{"compound": "HfO₂:(Y,V) in the polar Pca2₁ phase, on 6.25% and 6.25% of cation sites respectively", "system": "zero pressure, single Hf₂₈Y₂V₂O₆₄ SQS realization, uniform (no nucleation or domain walls) switching through the tetragonal phase", "method": "DFT (LDA)", "remark": "the same calculation in r2SCAN+rVV10 missed its lab check; the tetragonal structure is distorted; real films switch at far lower fields", "intrinsic coercive field from the path's steepest slope (forward) [MV/cm]": 10.7, "intrinsic coercive field from the path's steepest slope (backward) [MV/cm]": 14.6}
{"compound": "wurtzite GaN with Sr on 4.17% of the cation sites and Ge on 4.17% of the cation sites", "system": "stress-free, one quasi-random Ga44Sr2Ge2N48 cell, uniform polarization reversal through the layered hexagonal structure", "method": "r²SCAN+rVV10", "remark": "this method missed its lab check; real films switch at far lower fields", "intrinsic coercive field from the path's steepest slope (forward) [MV/cm]": 42.5, "intrinsic coercive field from the path's steepest slope (backward) [MV/cm]": 43.0}
{"compound": "polar orthorhombic (Pca21) Hf0.5Zr0.5O2 with Sr on 3.12% of the cation sites and Ta on 6.25% of the cation sites", "system": "stress-free, one quasi-random Zr15Hf14Ta2SrO64 cell, uniform polarization reversal through the tetragonal structure", "method": "DFT (LDA)", "remark": "the same calculation in r2SCAN+rVV10 missed its lab check; real films switch at far lower fields", "intrinsic coercive field from the path's steepest slope (forward) [MV/cm]": 12.8, "intrinsic coercive field from the path's steepest slope (backward) [MV/cm]": 13.2}
{"compound": "polar orthorhombic (Pca21) Hf0.5Zr0.5O2 with Sc on 6.25% of the cation sites and Cl on 3.12% of the anion sites", "system": "stress-free, one quasi-random Hf15Zr15Sc2O62Cl2 cell, uniform polarization reversal with the polar and spacer layers swapping roles", "method": "DFT (r2SCAN)", "remark": "the same calculation in r2SCAN+rVV10 missed its lab check; real films switch at far lower fields", "intrinsic coercive field from the path's steepest slope (forward) [MV/cm]": 11.2, "intrinsic coercive field from the path's steepest slope (backward) [MV/cm]": 8.6}
{"compound": "ZrO₂:(Ga,V) in the polar Pca2₁ phase, on 3.12% and 3.12% of cation sites respectively", "system": "zero stress, one Zr₃₀GaVO₆₄ SQS supercell, coherent switching, oxygen moving across the cation planes, Pbcm pathway", "method": "DFT-PBEsol", "remark": "the same calculation in r2SCAN+rVV10 missed its lab check; real films switch at far lower fields", "intrinsic coercive field from the path's steepest slope (forward) [MV/cm]": 12.2, "intrinsic coercive field from the path's steepest slope (backward) [MV/cm]": 12.5}
{"compound": "wurtzite-structure ZnO with 41.7% of its cation sites occupied by Ca", "system": "zero external stress, single Zn₂₈Ca₂₀O₄₈ SQS cell, concerted ferroelectric switching via layered hexagonal geometry", "method": "DFT (r2SCAN)", "remark": "the same calculation in r2SCAN+rVV10 missed its lab check; real films switch at far lower fields", "intrinsic coercive field from the path's steepest slope (forward) [MV/cm]": 5.5, "intrinsic coercive field from the path's steepest slope (backward) [MV/cm]": 7.9}
{"compound": "wurtzite AlN with Zn on 16.7% of the cation sites and Hf on 16.7% of the cation sites", "system": "(0001) film at -3% biaxial strain, one quasi-random Al32Zn8Hf8N48 cell, uniform polarization reversal through the layered hexagonal structure", "method": "DFT (r2SCAN)", "remark": "the same calculation in r2SCAN+rVV10 missed its lab check; real films switch at far lower fields", "intrinsic coercive field from the path's steepest slope (forward) [MV/cm]": 46.1, "intrinsic coercive field from the path's steepest slope (backward) [MV/cm]": 43.6}
{"compound": "HfO₂:(Mg,Ta) in the polar Pca2₁ phase, on 3.12% and 6.25% of cation sites respectively", "system": "stress-free boundary conditions, one quasirandom Hf₂₉Ta₂MgO₆₄ simulation cell, whole-cell polarization switching that swaps polar and spacer layers", "method": "DFT (r2SCAN)", "remark": "the same calculation in r2SCAN+rVV10 missed its lab check; real films switch at far lower fields", "intrinsic coercive field from the path's steepest slope (forward) [MV/cm]": 16.9, "intrinsic coercive field from the path's steepest slope (backward) [MV/cm]": 21.3}
{"compound": "wurtzite GaN co-doped with Li (8.33% of cation sites) and Ti (16.7% of cation sites)", "system": "zero external stress, single Ga₃₆Ti₈Li₄N₄₈ SQS cell, concerted ferroelectric switching via layered hexagonal geometry", "method": "DFT (r2SCAN)", "remark": "the same calculation in r2SCAN+rVV10 missed its lab check; real films switch at far lower fields", "intrinsic coercive field from the path's steepest slope (forward) [MV/cm]": 27.5, "intrinsic coercive field from the path's steepest slope (backward) [MV/cm]": 28.7}
{"compound": "Hf₀.₅Zr₀.₅O₂:(Y,Ta) in the polar Pca2₁ phase, on 6.25% and 6.25% of cation sites respectively", "system": "(001) film, 0% biaxial strain, Hf₁₄Zr₁₄Y₂Ta₂O₆₄ SQS cell, homogeneous polarization switching with polar and spacer layers interchanged", "method": "DFT (LDA)", "remark": "the same calculation in r2SCAN+rVV10 missed its lab check; real films switch at far lower fields", "intrinsic coercive field from the path's steepest slope (forward) [MV/cm]": 12.2, "intrinsic coercive field from the path's steepest slope (backward) [MV/cm]": 12.3}
{"compound": "HfO₂:(Y,Ta) in the polar Pca2₁ phase, on 6.25% and 6.25% of cation sites respectively", "system": "biaxially strained (0%) (001) film, single Hf₂₈Y₂Ta₂O₆₄ SQS, coherent polarization reversal through the tetragonal structure", "method": "DFT-PBEsol", "remark": "the same calculation in r2SCAN+rVV10 missed its lab check; real films switch at far lower fields", "intrinsic coercive field from the path's steepest slope (forward) [MV/cm]": 15.4, "intrinsic coercive field from the path's steepest slope (backward) [MV/cm]": 15.9}
{"compound": "polar orthorhombic (Pca21) ZrO₂ with Sn on 6.25% of the cation sites", "system": "(001) film, -2% biaxial strain, Zr₃₀Sn₂O₆₄ SQS cell, homogeneous polarization switching with polar and spacer layers interchanged", "method": "DFT-PBEsol", "remark": "the same calculation in r2SCAN+rVV10 missed its lab check; real films switch at far lower fields", "intrinsic coercive field from the path's steepest slope (forward) [MV/cm]": 11.3, "intrinsic coercive field from the path's steepest slope (backward) [MV/cm]": 11.3}
{"compound": "polar orthorhombic (Pca21) ZrO₂ with La on 6.25% of the cation sites and compensating vacancies on 1.56% of the O sites", "system": "film orientation (111), biaxial strain 0%, one Zr₃₀La₂O₆₃ SQS, switching path: uniform, via Pbcm, oxygen through the cation planes", "method": "r²SCAN+rVV10", "remark": "this method missed its lab check; real films switch at far lower fields", "intrinsic coercive field from the path's steepest slope (forward) [MV/cm]": 14.8, "intrinsic coercive field from the path's steepest slope (backward) [MV/cm]": 13.8}
{"compound": "Hf₀.₅Zr₀.₅O₂:(Mg,Ta) in the polar Pca2₁ phase, on 6.25% and 12.5% of cation sites respectively", "system": "zero stress, one Hf₁₃Zr₁₃Ta₄Mg₂O₆₄ SQS supercell, coherent switching, oxygen moving across the cation planes, Pbcm pathway", "method": "DFT (r2SCAN)", "remark": "the same calculation in r2SCAN+rVV10 missed its lab check; real films switch at far lower fields", "intrinsic coercive field from the path's steepest slope (forward) [MV/cm]": 16.6, "intrinsic coercive field from the path's steepest slope (backward) [MV/cm]": 18.3}
{"compound": "wurtzite AlN co-doped with In (4.17% of cation sites) and La (4.17% of cation sites)", "system": "zero external stress, single Al₄₄In₂La₂N₄₈ SQS cell, concerted ferroelectric switching via layered hexagonal geometry", "method": "DFT-PBEsol", "remark": "the same calculation in r2SCAN+rVV10 missed its lab check; real films switch at far lower fields", "intrinsic coercive field from the path's steepest slope (forward) [MV/cm]": 29.1, "intrinsic coercive field from the path's steepest slope (backward) [MV/cm]": 28.7}
{"compound": "wurtzite-phase AlN in which 12.5% of the cations are replaced by magnesium and 12.5% by hafnium, with the substituents filling entire cation columns along the polar axis", "system": "homogeneous ferroelectric switching via the layered hexagonal (h-BN-like) state, Al₃₆Mg₆Hf₆N₄₈ supercell, zero external stress", "method": "r²SCAN+rVV10", "remark": "this method missed its lab check; real films switch at far lower fields", "intrinsic coercive field from the path's steepest slope (forward) [MV/cm]": 21.2, "intrinsic coercive field from the path's steepest slope (backward) [MV/cm]": 20.5}
{"compound": "polar orthorhombic (Pca21) Hf₀.₇₅Zr₀.₂₅O₂ with Sc on 6.25% of the cation sites and compensating vacancies on 1.56% of the O sites", "system": "zero stress, one Hf₂₃Zr₇Sc₂O₆₃ SQS supercell, coherent switching, oxygen moving across the cation planes, Pbcm pathway", "method": "DFT (LDA)", "remark": "the same calculation in r2SCAN+rVV10 missed its lab check; real films switch at far lower fields", "intrinsic coercive field from the path's steepest slope (forward) [MV/cm]": 18.7, "intrinsic coercive field from the path's steepest slope (backward) [MV/cm]": 18.3}
{"compound": "HfO₂:(Ca,Nb) in the polar Pca2₁ phase, on 6.25% and 12.5% of cation sites respectively", "system": "zero stress, one Hf₂₆Nb₄Ca₂O₆₄ SQS supercell, coherent switching, oxygen moving across the cation planes, Pbcm pathway", "method": "DFT (LDA)", "remark": "the same calculation in r2SCAN+rVV10 missed its lab check; real films switch at far lower fields", "intrinsic coercive field from the path's steepest slope (forward) [MV/cm]": 17.8, "intrinsic coercive field from the path's steepest slope (backward) [MV/cm]": 21.3}
{"compound": "polar orthorhombic (Pca21) HfO₂ with Mg on 6.25% of the cation sites and compensating vacancies on 3.12% of the O sites", "system": "biaxially strained (-2%) (001) film, single Hf₃₀Mg₂O₆₂ SQS, coherent polarization reversal through the tetragonal structure", "method": "DFT (r2SCAN)", "remark": "the same calculation in r2SCAN+rVV10 missed its lab check; the tetragonal structure is distorted; real films switch at far lower fields", "intrinsic coercive field from the path's steepest slope (forward) [MV/cm]": 15.0, "intrinsic coercive field from the path's steepest slope (backward) [MV/cm]": 13.1}
{"compound": "HfO₂:(Y,V) in the polar Pca2₁ phase, on 3.12% and 3.12% of cation sites respectively", "system": "stress-free boundary conditions, one quasirandom Hf₃₀YVO₆₄ simulation cell, whole-cell polarization switching that swaps polar and spacer layers", "method": "DFT (LDA)", "remark": "the same calculation in r2SCAN+rVV10 missed its lab check; another path to the same state is lower; real films switch at far lower fields", "intrinsic coercive field from the path's steepest slope (forward) [MV/cm]": 18.5, "intrinsic coercive field from the path's steepest slope (backward) [MV/cm]": 19.4}
{"compound": "ZrO₂:(Ca,W) in the polar Pca2₁ phase, on 6.25% and 6.25% of cation sites respectively", "system": "stress-free boundary conditions, one quasirandom Zr₂₈Ca₂W₂O₆₄ simulation cell, whole-cell polarization switching that swaps polar and spacer layers", "method": "r²SCAN+rVV10", "remark": "this method missed its lab check; real films switch at far lower fields", "intrinsic coercive field from the path's steepest slope (forward) [MV/cm]": 6.0, "intrinsic coercive field from the path's steepest slope (backward) [MV/cm]": 8.9}
{"compound": "polar orthorhombic (Pca21) Hf0.5Zr0.5O2 with Lu on 6.25% of the cation sites and compensating vacancies on 1.56% of the O sites", "system": "(001) film at 0% biaxial strain, one quasi-random Hf15Zr15Lu2O63 cell, uniform polarization reversal through the tetragonal structure", "method": "DFT (r2SCAN)", "remark": "the same calculation in r2SCAN+rVV10 missed its lab check; real films switch at far lower fields", "intrinsic coercive field from the path's steepest slope (forward) [MV/cm]": 10.8, "intrinsic coercive field from the path's steepest slope (backward) [MV/cm]": 9.8}
{"compound": "polar orthorhombic (Pca21) HfO₂ with Sc on 6.25% of the cation sites and compensating vacancies on 1.56% of the O sites", "system": "biaxially strained (-3%) (111) film, single Hf₃₀Sc₂O₆₃ SQS, coherent polarization reversal through the tetragonal structure", "method": "r²SCAN+rVV10", "remark": "this method missed its lab check; real films switch at far lower fields", "intrinsic coercive field from the path's steepest slope (forward) [MV/cm]": 11.2, "intrinsic coercive field from the path's steepest slope (backward) [MV/cm]": 9.2}
{"compound": "wurtzite ZnO with Hf on 2.08% of the cation sites and compensating vacancies on 2.08% of the cation sites", "system": "stress-free, one quasi-random Zn46HfO48 cell, uniform polarization reversal through the layered hexagonal structure", "method": "r²SCAN+rVV10", "remark": "this method missed its lab check; real films switch at far lower fields", "intrinsic coercive field from the path's steepest slope (forward) [MV/cm]": 12.3, "intrinsic coercive field from the path's steepest slope (backward) [MV/cm]": 12.4}